At the DFT (PBEsol) level, rutile-phase TiO2 containing 2 Ga in place of Ti and 1 vacant O site per 8 formula units (most stable candidate in the search, (110) layer of P1 symmetry locked in plane to the RuO2 lattice) (remark: not checked against measurements; for one orientation of the dopants) shows an E(strained) − E(stress-free) of 55.1 meV per formula unit, a ½(σ11 + σ22) in the film plane (positive when tensile) of 1.8 GPa, an in-plane strain εa imposed through the basal lattice constant (tensile > 0) of -2.78 % and an in-plane epitaxial strain applied through c (positive for tension) of 4.24 %.

According to DFT (LDA), perovskite SrTiO3 with 1 Sr replaced by Ba in a supercell of 4 formula units ((001) film clamped to the lattice of SrMoO3, space group Pm) (remark: not checked against measurements; for one orientation of the dopants) has an E(strained) − E(stress-free) of 10.3 meV per formula unit, a ½(σ11 + σ22) in the film plane (positive when tensile) of 2.7 GPa and an applied biaxial strain (positive for tension) of 1.03 %.

At the DFT (PBEsol) level, TiO2:Al,H (rutile, 1 Al_Ti + 1 H_i in 8 f.u.) (most stable candidate in the search, (101) layer of P1 symmetry locked in plane to the SnO2 lattice) (remark: not checked against measurements; for one orientation of the dopants) shows an E(strained) − E(stress-free) of 116.9 meV per formula unit, a ½(σ11 + σ22) in the film plane (positive when tensile) of 9.8 GPa, an in-plane strain εa imposed through the basal lattice constant (tensile > 0) of 3.97 % and an in-plane epitaxial strain applied through c (positive for tension) of 9.43 %.

According to r2SCAN+rVV10, rutile-phase TiO2 containing 2 Al in place of Ti and 1 vacant O site per 8 formula units (most stable configuration found, (001)-oriented film, 0% in-plane biaxial strain, Cm symmetry) (remark: not checked against measurements) has an E(strained) − E(stress-free) of 0.0 meV per formula unit and a ½(σ11 + σ22) in the film plane (positive when tensile) of 0.0 GPa.

At the r2SCAN+rVV10 level, rutile-phase TiO2 containing 2 Sc in place of Ti and 1 vacant O site per 8 formula units (most stable candidate in the search, (101) layer of P1 symmetry locked in plane to the MoO2 lattice) (remark: not checked against measurements) shows an E(strained) − E(stress-free) of 38.5 meV per formula unit, a ½(σ11 + σ22) in the film plane (positive when tensile) of 6.2 GPa, an in-plane strain εa imposed through the basal lattice constant (tensile > 0) of 4.55 % and an in-plane epitaxial strain applied through c (positive for tension) of -8.97 %.

According to DFT (LDA), TiO2 (rutile phase, 8-f.u. supercell, 1 Ti replaced with Zr) (P1 phase, epitaxially strained in the (110) plane to match IrO2) (remark: not checked against measurements; for one orientation of the dopants) has an E(strained) − E(stress-free) of 124.2 meV per formula unit, a ½(σ11 + σ22) in the film plane (positive when tensile) of 4.8 GPa, an in-plane strain εa imposed through the basal lattice constant (tensile > 0) of -3.26 % and an in-plane epitaxial strain applied through c (positive for tension) of 6.06 %.

At the DFT (PBEsol) level, TiO2 (rutile phase, 8-f.u. supercell, 1 Ti replaced with Ge) ((001) epilayer with 0% biaxial strain, sp. gr. C2/m) (remark: not checked against measurements) shows an E(strained) − E(stress-free) of 0.0 meV per formula unit and a ½(σ11 + σ22) in the film plane (positive when tensile) of 0.0 GPa.

At the r2SCAN+rVV10 level, the perovskite phase of BaZrO3 ((111) epilayer with +2% biaxial strain, sp. gr. R-3c) (remark: not checked against measurements) shows an E(strained) − E(stress-free) of 56.0 meV per formula unit and a ½(σ11 + σ22) in the film plane (positive when tensile) of 6.0 GPa.

According to r2SCAN+rVV10, TiO2 in its rutile form ((100) film at -3% biaxial strain, space group Pnnm) (remark: not checked against measurements) has an E(strained) − E(stress-free) of 57.2 meV per formula unit and a ½(σ11 + σ22) in the film plane (positive when tensile) of -10.0 GPa.

At the DFT (LDA) level, TiO2 in its rutile form ((110) film strained 50% of the way to the lattice of WO2, space group Imma) (remark: not checked against measurements) shows an E(strained) − E(stress-free) of 51.7 meV per formula unit, a ½(σ11 + σ22) in the film plane (positive when tensile) of -1.3 GPa, an in-plane strain εa imposed through the basal lattice constant (tensile > 0) of 3.38 % and an in-plane epitaxial strain applied through c (positive for tension) of -2.81 %.

According to r2SCAN+rVV10, Ruddlesden-Popper-type Sr3Ti2O7 ((001) film clamped to the lattice of LaNiO3, space group Ccce) (remark: not checked against measurements) has an E(strained) − E(stress-free) of 154.5 meV per formula unit, a ½(σ11 + σ22) in the film plane (positive when tensile) of -7.1 GPa and an applied biaxial strain (positive for tension) of -2.18 %.

At the DFT (PBEsol) level, TiO2 (rutile phase, 8-f.u. supercell, 1 Ti replaced with Si) ((001) film, +2% epitaxial strain, C2 structure) (remark: not checked against measurements) shows an E(strained) − E(stress-free) of 21.3 meV per formula unit and a ½(σ11 + σ22) in the film plane (positive when tensile) of 4.7 GPa.

According to DFT (PBEsol), perovskite-phase SrTiO3 with La occupying 1 of the Sr sites and Al occupying 1 of the Ti sites in 4 formula units (most stable configuration found, (111)-oriented film, 0% in-plane biaxial strain, P1 symmetry) (remark: not checked against measurements; for one orientation of the dopants) has an E(strained) − E(stress-free) of 0.5 meV per formula unit and a ½(σ11 + σ22) in the film plane (positive when tensile) of 0.1 GPa.

According to DFT (LDA), rutile-phase TiO2 containing 2 Ga in place of Ti and 1 vacant O site per 8 formula units (most stable configuration found, (001)-oriented film, +2% in-plane biaxial strain, P1 symmetry) (remark: not checked against measurements) has an E(strained) − E(stress-free) of 23.3 meV per formula unit and a ½(σ11 + σ22) in the film plane (positive when tensile) of 5.8 GPa.

According to DFT (PBEsol), rutile TiO2 with 1 Al for Ti and 1 Ta for Ti in 8 formula units (lowest arrangement found, (110) film at +2% biaxial strain, space group P1) (remark: not checked against measurements; for one orientation of the dopants) has an E(strained) − E(stress-free) of 36.7 meV per formula unit and a ½(σ11 + σ22) in the film plane (positive when tensile) of 8.4 GPa.

According to DFT (LDA), Be-doped rock-salt MgO (4 Be replacing Mg in 16 formula units) (one quasi-random supercell, (111)-oriented film, +1% epitaxial strain, P1 symmetry) (remark: not checked against measurements; for one orientation of the dopants) has an E(strained) − E(stress-free) of 3.5 meV per formula unit and a ½(σ11 + σ22) in the film plane (positive when tensile) of 3.2 GPa.

At the r2SCAN+rVV10 level, TiO2:Al,H (rutile, 1 Al_Ti + 1 H_i in 8 f.u.) (most stable candidate in the search, (110) layer of P1 symmetry locked in plane to the IrO2 lattice) (remark: not checked against measurements) shows an E(strained) − E(stress-free) of 151.3 meV per formula unit, a ½(σ11 + σ22) in the film plane (positive when tensile) of 7.7 GPa, an in-plane strain εa imposed through the basal lattice constant (tensile > 0) of -2.29 % and an in-plane epitaxial strain applied through c (positive for tension) of 7.42 %.

At the DFT (PBEsol) level, perovskite SrTiO3 with 1 Sr replaced by Ba in a supercell of 4 formula units (Pm phase under (111) epitaxial strain of 0%) (remark: not checked against measurements; for one orientation of the dopants) shows an E(strained) − E(stress-free) of -0.2 meV per formula unit and a ½(σ11 + σ22) in the film plane (positive when tensile) of 0.0 GPa.

At the DFT (PBEsol) level, the perovskite phase of CaTiO3 ((001) film, +1% epitaxial strain, P1 structure) (remark: not checked against measurements) shows an E(strained) − E(stress-free) of 11.9 meV per formula unit and a ½(σ11 + σ22) in the film plane (positive when tensile) of 3.0 GPa.

According to DFT (LDA), rutile TiO2 ((110) film clamped to the lattice of RhO2, space group Cmm2) (remark: not checked against measurements) has an E(strained) − E(stress-free) of 82.1 meV per formula unit, a ½(σ11 + σ22) in the film plane (positive when tensile) of 3.6 GPa, an in-plane strain εa imposed through the basal lattice constant (tensile > 0) of -2.71 % and an in-plane epitaxial strain applied through c (positive for tension) of 4.85 %.

At the DFT (PBEsol) level, rutile-structured TiO2 with Al-for-Ti and F-for-O substitutions (1 and 1, respectively, per 8-f.u. supercell) (most stable candidate in the search, (101) layer of P1 symmetry locked in plane to the SnO2 lattice) (remark: not checked against measurements; for one orientation of the dopants) shows an E(strained) − E(stress-free) of 124.7 meV per formula unit, a ½(σ11 + σ22) in the film plane (positive when tensile) of 10.5 GPa, an in-plane strain εa imposed through the basal lattice constant (tensile > 0) of 4.07 % and an in-plane epitaxial strain applied through c (positive for tension) of 9.43 %.

According to DFT (PBEsol), perovskite SrTiO3 with 3 Sr replaced by Ba in a supercell of 4 formula units (lowest arrangement found, (001) film clamped to the lattice of SrMoO3, space group Pm) (remark: not checked against measurements; for one orientation of the dopants) has an E(strained) − E(stress-free) of 0.6 meV per formula unit, a ½(σ11 + σ22) in the film plane (positive when tensile) of -0.5 GPa and an applied biaxial strain (positive for tension) of -0.37 %.

According to r2SCAN+rVV10, perovskite BaTiO3 ((110) film at -2% biaxial strain, space group Amm2) (remark: not checked against measurements) has an E(strained) − E(stress-free) of 45.0 meV per formula unit and a ½(σ11 + σ22) in the film plane (positive when tensile) of -6.4 GPa.

According to r2SCAN+rVV10, rutile-phase TiO2 containing 2 Al in place of Ti and 1 vacant O site per 16 formula units (most stable candidate in the search, (101) layer of P1 symmetry locked in plane to the MoO2 lattice) (remark: not checked against measurements; the rutile cell can't hold a distortion that may lower it; for one orientation of the dopants) has an E(strained) − E(stress-free) of 112.5 meV per formula unit, a ½(σ11 + σ22) in the film plane (positive when tensile) of 11.2 GPa, an in-plane strain εa imposed through the basal lattice constant (tensile > 0) of 6.13 % and an in-plane epitaxial strain applied through c (positive for tension) of -5.44 %.

At the r2SCAN+rVV10 level, rutile-structured TiO2 with Al-for-Ti and F-for-O substitutions (1 and 1, respectively, per 8-f.u. supercell) (most stable candidate in the search, (110) layer of P1 symmetry locked in plane to the MoO2 lattice) (remark: not checked against measurements) shows an E(strained) − E(stress-free) of 173.9 meV per formula unit, a ½(σ11 + σ22) in the film plane (positive when tensile) of -5.7 GPa, an in-plane strain εa imposed through the basal lattice constant (tensile > 0) of 6.07 % and an in-plane epitaxial strain applied through c (positive for tension) of -5.52 %.

At the r2SCAN+rVV10 level, rutile-phase TiO2 containing 1 Mg in place of Ti and 1 vacant O site per 8 formula units (most stable configuration found, (001)-oriented film, -2% in-plane biaxial strain, Cm symmetry) (remark: not checked against measurements) shows an E(strained) − E(stress-free) of 25.2 meV per formula unit and a ½(σ11 + σ22) in the film plane (positive when tensile) of -6.7 GPa.

At the r2SCAN+rVV10 level, Ruddlesden-Popper-type Sr2HfO4 ((001) epilayer with 0% biaxial strain, sp. gr. P42/ncm) (remark: not checked against measurements) shows an E(strained) − E(stress-free) of 0.0 meV per formula unit and a ½(σ11 + σ22) in the film plane (positive when tensile) of 0.0 GPa.

At the DFT (PBEsol) level, Ruddlesden-Popper Ba2HfO4 ((001) film at 0% biaxial strain, space group I4/mmm) (remark: not checked against measurements) shows an E(strained) − E(stress-free) of 0.0 meV per formula unit and a ½(σ11 + σ22) in the film plane (positive when tensile) of 0.0 GPa.

At the DFT (LDA) level, rutile-phase TiO2 containing 2 Al in place of Ti and 1 vacant O site per 16 formula units (lowest arrangement found, (110) film strained 50% of the way to the lattice of RuO2, space group Cm) (remark: not checked against measurements; the rutile cell can't hold a distortion that may lower it; for one orientation of the dopants) shows an E(strained) − E(stress-free) of 25.8 meV per formula unit, a ½(σ11 + σ22) in the film plane (positive when tensile) of 3.8 GPa, an in-plane strain εa imposed through the basal lattice constant (tensile > 0) of -1.17 % and an in-plane epitaxial strain applied through c (positive for tension) of 2.83 %.

At the DFT (LDA) level, rutile TiO2 with 1 Ti replaced by Al and 1 by Ta in a supercell of 8 formula units (most stable candidate in the search, (101) layer of P1 symmetry locked in plane to the RuO2 lattice) (remark: not checked against measurements; for one orientation of the dopants) shows an E(strained) − E(stress-free) of 15.9 meV per formula unit, a ½(σ11 + σ22) in the film plane (positive when tensile) of -5.4 GPa, an in-plane strain εa imposed through the basal lattice constant (tensile > 0) of -2.65 % and an in-plane epitaxial strain applied through c (positive for tension) of 5.07 %.

At the DFT (PBEsol) level, Ruddlesden-Popper-type Sr2TiO4 ((001) epilayer with -2% biaxial strain, sp. gr. I4/mmm) (remark: not checked against measurements) shows an E(strained) − E(stress-free) of 69.7 meV per formula unit and a ½(σ11 + σ22) in the film plane (positive when tensile) of -6.2 GPa.

According to DFT (PBEsol), perovskite SrTiO3 with 1 Sr replaced by Ba in a supercell of 4 formula units ((001) film clamped to the lattice of LaNiO3, space group Cmm2) (remark: not checked against measurements; for one orientation of the dopants) has an E(strained) − E(stress-free) of 102.2 meV per formula unit, a ½(σ11 + σ22) in the film plane (positive when tensile) of -8.9 GPa and an applied biaxial strain (positive for tension) of -3.12 %.